DFT-r2SCAN predicts that Li8Sb2Po [Immm] has an average Bader volume per Li atom of 4.1 Å3, an average Bader volume per Sb atom of 61.5 Å3 and an average Bader volume per Po atom of 61.1 Å3. r2SCAN+rVV10 gives C28H16Cu2FeN12 [#2] a hole effective mass mh* at 9° to the [1−10] axis of 6.2 m0 and a hole effective mass mh* at 17° to the [110] axis of 7.8 m0. DFT-r2SCAN gives MgZn2MnS4 [#121] a first-neighbor distance r(Zn–S) of 2.35 Å, a first-neighbor distance r(Mn–S) of 2.41 Å and a first-neighbor distance r(Mg–S) of 2.44 Å. DFT-r2SCAN predicts that YTiPd6 [#123] has a volume of 16 Å3/atom.